With r2SCAN, we obtain for Sc3AlN4 (Pmmm) a formation energy of -1.9 eV per atom.
Calculations on the wurtzite aluminium phosphide (10-10) surface (10.0 Å thick film) with PBEsol+D3 yield an ionization energy of 5.8 eV.
Calculations on Ni substituting for Cu (next to 4 Al and 4 Cu) in D03 Cu3Al (Fm-3m) (1 in 24) with LDA yield a substitution energy of -0.5 eV.
Calculations on a neutral Ge vacancy in GeSi3 (R-3m, No. 166) (germanium-rich, 32 atoms/cell) with MS2 (remark: doubtful: it includes the strain energy of another functional's geometry) yield a formation energy of 4.0 eV.
Calculations on the (0001) surface of rhombohedral Bi (R-3m) (7.8 Å film) with LDA (remark: doubtful) yield a work function of 4.3 eV. In the lab, Bi (rhombohedral, R-3m) shows a work function of 4.4 eV (photoelectric).
Calculations on MgCdSn2O6 (Cm, No. 8) with PBE yield a highest zone-centre vibration of the computed cell of 636.5 cm⁻¹ and an energy of mixing from CdSnO3 and MgSnO3 in the C2/m structure of 12.62 meV/atom.
Calculations on the (100) surface of PbSn4Se5 (I4/mmm) (8.5 Å film) with PBEsol yield an ionization energy of 4.5 eV.
With r2SCAN, we obtain for neutral H in an interstitial position in NbMoTe4 (P-6m2, No. 187) (24-atom supercell, referenced to the pure elements) (remark: doubtful: it includes the strain energy of another functional's geometry) a formation energy of -0.8 eV.
Calculations on the (010) surface of TlVO3 (thallium metavanadate) (Pbcm, No. 57) (21.9 Å thick film) with HSEsol yield an electron affinity of 3.9 eV.
With PBE, we obtain for a neutral Ge-on-Be antisite (5-fold site) in CaBe2Ge2 (P4/nmm, No. 129) (30-atom supercell, referenced to the pure elements) a formation energy of 1.3 eV.
With PBE, we obtain for the (110) surface of GeSe2 (germanium diselenide) (I-42d, No. 122) (8.5 Å thick film) a calculated smallest direct gap of 1.516 eV. When bulk GeSe2 (P21/c) is measured, the band gap is 2.5 eV (crystalline).
Calculations on a substitutional N impurity at the O site (site 1 of 4) in Ca2WMoO8 (C2, No. 5) (N doping level: 12.5%) with PBE0@PBE yield a calculated gap between filled and empty levels of 2.664 eV, a net spin moment of the cell of 1 μB and a largest spin moment on one atom of 0.248 μB.